compound	case	method	result
subsurface interstitial O under the Al/Rh-terminated RhAl(110) surface	1.3 O atoms/nm², most stable site 2.15 to 4.3 Å deep	rev-vdW-DF2	wavenumber ν̃ of the lowest of three localised oxygen vibrations in a static lattice 377 1/cm; ν_mid(O) (middle of 3 modes, fixed host) 524 1/cm; O vibrational frequency (highest of three modes, frozen lattice) 605 1/cm
the transition state for diffusion of O into the Mo/Si-terminated tetragonal MoSi2(110) surface	the most weakly bound atom of an adsorbed layer of 5.6 O atoms/nm² (3 per cell), with the others left on the surface, between its most stable site up to 2.15 Å deep and that 2.15 to 4.3 Å deep	rev-vdW-DF2	lower frequency of the two O modes orthogonal to the reaction coordinate in a rigid host 364 1/cm; ν⊥(O) (higher of two modes perpendicular to the path, fixed host) 582 1/cm